Simulation summary

Ca2ZrO4 [Pbam], Cl on O's site, site 4g at 0.23 0.04 0, in the growth that favours it most
functional: r²SCAN with HSE06 band edges
remark: further charges may be stable
formation energy at the VBM for charge state +1: -2.57 eV
formation energy at the VBM for charge state 0: 2.17 eV